First-principles data

Within r²SCAN, BiAu2NaRb3Sb (Pm) is found to have an energy of mixing from Rb3NaAu2Sb2 and Rb3NaAu2Bi2 in the Pm structure of 2.924 meV/atom.